Simulation summary

SiH3 on Si-terminated RhSi(011) in the MnP structure, indexed with b < a < c; RPBE//rev-vdW-DF2 (remark: the same calculation in rev-vdW-DF2 missed its lab check; some starts fell apart, so it may be short-lived); formation energy ΔE_f with respect to gaseous SiH4 and H2 -0.59 eV
amorphous oxide with a metal composition of In:Ga:Zn = 1:1:4, O atom (neighbours Ga at 1.87 Å (which has 3 O), Zn at 1.98 Å (4 O), In at 2.28 Å (5 O), In at 2.57 Å (6 O); 2.77 Å from the defect) at an O vacancy holding two H (charge 0; as two H on metals; the missing O was bonded to 2 Ga and 1 Zn; nearest metals Zn at 1.9 Å, Ga at 1.9 Å, Ga at 2.1 Å, Ga at 3.0 Å and Ga at 3.1 Å); r2SCAN ΔSCF (remark: not checked against measurements; a learned potential made the glass; includes a lasting rearrangement of the glass); O 1s chemical shift in binding energy, referenced to the average of all O sites in the defect-free film -0.14 eV
gaseous SiMe(OMe)2, name: dimethoxo(methyl)silicon; ωB97X-D3(BJ); zero-point energy 3.327 eV
splitting of Ru(PF3)5* into Ru(PF3)4* and PF3* on the (0001) face of ruthenium with preadsorbed nitrogen at 3.8 × 10¹⁴ cm⁻², 1.59 nm² cell; optB88-vdW//rev-vdW-DF2 (remark: the same calculation in rev-vdW-DF2 missed its lab check on clean surfaces' barriers; an adsorbed state may be short-lived; the barrier may be too high, as the path starts above the reactants' lowest state; further bonds break past the saddle); reverse E_a relative to isolated adsorbed products 2.97 eV
Y/Ta-substituted SrTiO3 in the perovskite structure (1 Ti-site Y and 1 Ti-site Ta per 8 f.u.), lowest arrangement found, stress-free, space group P1; r2SCAN+rVV10 (remark: not checked against measurements); ECN of Ti 5.4; maximum atomic displacement of Ti relative to its ideal position 0.20 Å; average length of the bonds to tantalum 1.974 Å; shortest nearest-neighbour bond length at Ta sites 1.915 Å; ECN of Ta 5.8; maximum atomic displacement of Ta relative to its ideal position 0.08 Å
alpha-AlF3 (space group R-3c), Co on Al's site; DD-RSH-CAM (remark: this charge state isn't settled); distance between Co and its nearest neighbor F in the +2 charge state 1.78 Å; magnitude of the Co displacement from its lattice site for defect charge +2 0.39 Å; distance between Co and its nearest neighbor F in the 0 charge state 1.85 Å; magnitude of the Co displacement from its lattice site for defect charge 0 0.00 Å; distance between Co and its nearest neighbor F in the -1 charge state 1.96 Å; magnitude of the Co displacement from its lattice site for defect charge -1 0.00 Å
CH2CCH–NiSi(010) adsorption system (nickel/silicon surface termination, Miller indices in the b < a < c setting); rev-vdW-DF2; net Bader charge of the adsorbate -1.84 e; adsorption-induced work function change at a coverage of one adsorbate per 1.16 nm² -0.37 eV; top harmonic vibrational frequency of the adsorbed species 3003 cm⁻¹
the gas-phase dissociative electron attachment e⁻ + NiS → Ni⁻ + S; r2SCAN-D4//ωB97X-D3(BJ) (remark: not checked against measurements); thermodynamic threshold (T = 0 K) 2.93 eV
gas-phase dissociation Sn(allyl)2 → Sn(allyl) + allyl; ωB97M-V//ωB97X-D3(BJ) (remark: not checked against measurements); dissociation energy at 0 K 1.82 eV
the Σ25 (534)[11-2] symmetric tilt grain boundary in CsCl-type RhAl; PBEsol + Landauer transport (remark: the same calculation in r2SCAN missed its lab check on pure metals' clean boundaries); specific resistance 2.84 fΩ m²; mean electron reflectivity 55.1 %; ballistic Landauer conductance per unit area 0.1936 ×10¹⁵ S/m²
adlayer of EtCp on Al/Ni-terminated NiAl(110), 0.94 nm² cell; rev-vdW-DF2 (remark: not checked against measurements); average formation energy per adsorbate with respect to CH4 and H2 gases, 1.1 adsorbates/nm² 6.43 eV; average formation energy per adsorbate with respect to CH4 and H2 gases, 2.1 adsorbates/nm² 6.49 eV; average formation energy per adsorbate with respect to CH4 and H2 gases, 3.2 adsorbates/nm² 6.71 eV; average formation energy per adsorbate with respect to CH4 and H2 gases, 4.3 adsorbates/nm² 6.81 eV
gaseous In(dmp), name: (3-dimethylaminopropyl)indium; ωB97X-D3(BJ); center-to-ligand In-C separation 2.253 Å; distance between In and N 2.526 Å; carbon–indium–nitrogen angle 76 deg